Formula	Case	Method	Remark	Share of the named motion in the band [%]
α-cristobalite SiO₂(101) surface with 4.9 single silanol groups per nm²	band of the bend of OH bonded to Si (mixed with the motion of the slab's own bonds; the higher in wavenumber of 2 such; 3 modes per cell) at the reacting site before the step Mo(CO)6 → Mo(CO)5* + CO, lateral cell size 1.6 nm²	r2SCAN+rVV10	-	68
H-terminated Si(110) (apart from the reaction site)	band of the wag of SbH2 bonded to Si (mixed with the motion of the slab's own bonds; one mode per cell) at the reacting site after the step SbH3(g) → SbH2* + H* (at two bonded surface atoms (bare Si and bare Si)), lateral cell size 1.3 nm²	r2SCAN+rVV10	the product may have lower forms	74